DFT results

| Crystal | Case | Method | Remark | Ga 1s XPS binding energy shift (initial-state approximation) referenced to the mean of all Ga sites in the defect-free film [eV] |
|---|---|---|---|---|
| low-density a-InGaZnO4 (ρ = 5.53 g/cm³) | Ga atom (neighbours O at 1.81, 1.84, 1.86 and 1.89 Å; nearest metal Zn at 3.12 Å), quenched, defect-free, sample ID 8 | DFT (r2SCAN) | not checked against measurements; a learned potential made the glass | 0.30 |